Simulation summary

crystal, system, theory, remark, vertical level above valence band of 4H-SiC (charge 0 to +1) [eV], relaxation energy after the vertical transition (charge 0 to +1) [eV], mass-weighted displacement ΔQ between the charge states (+1/0) [amu^½ Å]
interstitial H near the interface of SiO2 on the polar faces of 4H-SiC (model 3), "5.0 Å into the 4H-SiC from interface 1, the Si face, (0001), of 4H-SiC against SiO2, bonded to 1 C + 1 Si at charge +1, bonded to 4 Si at charge -1", HSE06 hybrid DFT, one site in one model; a metastable level; this method missed its lab check; includes rebonding, -0.24, 2.81, 2.9